r2SCAN run on (010) Sc2GeSe surface (space group Cmcm) finished: electron work function = 3.31 eV
r2SCAN run on (100) ScO surface (space group Fm-3m) finished: electron work function = 2.16 eV
r2SCAN run on ScNiAl2 (space group Cmcm), (041) surface, no spin finished: electron work function = 3.92 eV
r2SCAN run on (0001) Ce2Ta2C3 surface (space group R-3m) finished: electron work function = 3.51 eV
r2SCAN run on (116) TiW2MnFe5Al3 surface (space group I-4m2), no spin finished: electron work function = 4.74 eV
r2SCAN run on (110) L12 Cu3Au surface finished: electron work function = 4.60 eV
r2SCAN run on (0001) Ta8Pt2C7 surface (space group P-3m1) finished: electron work function = 4.40 eV
r2SCAN run on (010) Ho3Ga5 surface (space group Cmcm) finished: electron work function = 4.15 eV